volume diffusion of gallium in ruthenium by DFT (r2SCAN) (remark: this method missed its lab check) -> diffusion barrier of the Ga_RuV_Ru pair 2.16 eV